Simulation summary

Task: estimate the PBE+D3(BJ) result for S substituting for Cl (site 6 of 6) in Sb4P3Cl3 in Pm (16.7% S).
Answer: average DOS within approximately ±0.4 eV of the Fermi level 0.175 states/eV per atom

Task: estimate the LDA result for CuZnO<sub>2</sub> in P3m1.
Answer: average DOS within approximately ±0.4 eV of the Fermi level 0.701 states/eV per atom

Q: What does PBEsol give for Ni substituting for Co (13-fold site) in Fe5Co4Pt in P4/mmm (25% Ni)?
A: The average DOS within approximately ±0.4 eV of the Fermi level is 0.920 states/eV per atom, the spin polarisation of the electronic states near the Fermi level is -56.72 %, the total spin magnetic moment of the cell is 19.73 μB and the maximum atom-resolved spin moment is 2.803 μB.

Task: estimate the revPBE result for Mn<sub>Hf</sub> in C15 HfZn<sub>2</sub> (1 out of 8) (remark: doubtful).
Answer: average DOS within approximately ±0.4 eV of the Fermi level 0.761 states/eV per atom

Task: estimate the LDA (VWN) result for delta-AuSn.
Answer: average DOS within approximately ±0.4 eV of the Fermi level 0.333 states/eV per atom

Task: estimate the PBEsol result for Al<sub>2</sub>Fe<sub>2</sub>Co in C2/m.
Answer: average DOS within approximately ±0.4 eV of the Fermi level 0.721 states/eV per atom, spin polarisation of the electronic states near the Fermi level -39.34 % and maximum atom-resolved spin moment 2.230 μB

Task: estimate the r2SCAN result for Zn substituting for Al (next to 3 Al and 11 Li) in Li5Al4 in C2/m (1 in 32).
Answer: average DOS within approximately ±0.4 eV of the Fermi level 0.153 states/eV per atom

Task: estimate the PBE result for Co<sub>2</sub>Ni<sub>2</sub>CuPd<sub>3</sub> in Pmm2.
Answer: average DOS within approximately ±0.4 eV of the Fermi level 1.180 states/eV per atom, spin polarisation of the electronic states near the Fermi level -61.06 %, maximum atom-resolved spin moment 1.870 μB and mixing energy relative to CoNiCu<sub>2</sub> and CoNiPd<sub>2</sub> in the Pmm2 structure -28.77 meV/atom

Q: What does LDA give for Ge<sub>P</sub> in Y<sub>2</sub>PCl<sub>3</sub> in P4/mmm (1 out of 4) (remark: doubtful)?
A: The average DOS within approximately ±0.4 eV of the Fermi level is 0.202 states/eV per atom.

Q: What does PBEsol give for Cu substituting for Ni (9-fold site) in YNiAl in P31m (1 in 9)?
A: The average DOS within approximately ±0.4 eV of the Fermi level is 0.709 states/eV per atom.

Q: What does PBEsol give for HfTiNbVO<sub>8</sub> in Cm?
A: The average DOS within approximately ±0.4 eV of the Fermi level is 0.318 states/eV per atom, the spin polarisation of the electronic states near the Fermi level is 78.64 %, the maximum atom-resolved spin moment is 1.347 μB and the mixing energy relative to HfTiV<sub>2</sub>O<sub>8</sub> and HfTiNb<sub>2</sub>O<sub>8</sub> in the Cm structure is -22.86 meV/atom.

Q: What does LDA give for Sn<sub>i</sub><sup>×</sup> in alpha-tin(II) oxide in P4/nmm (simulation box of 32 atoms)?
A: The average DOS within approximately ±0.4 eV of the Fermi level is 0.113 states/eV per atom.

Q: What does PBEsol give for V<sub>N</sub><sup>×</sup> (next to 4 Hf and 2 Zr) in HfZr<sub>2</sub>N<sub>3</sub> in I4/mmm (simulation box of 30 atoms)?
A: The average DOS within approximately ±0.4 eV of the Fermi level is 0.332 states/eV per atom.

Task: estimate the PBE+D3(BJ) result for V<sub>S</sub><sup>×</sup> (site 2 of 3) in TiMoS<sub>3</sub>Te in P3m1 (simulation box of 24 atoms).
Answer: average DOS within approximately ±0.4 eV of the Fermi level 0.327 states/eV per atom and maximum atom-resolved spin moment 0.000 μB

Task: estimate the LDA+SOC result for S<sub>Se</sub> in HfTeSe in P3m1 (1 out of 9).
Answer: average DOS within approximately ±0.4 eV of the Fermi level 0.252 states/eV per atom

Task: estimate the RPBE result for Sn<sub>2</sub>Si<sub>2</sub>CGe<sub>3</sub> in Pm.
Answer: average DOS within approximately ±0.4 eV of the Fermi level 0.082 states/eV per atom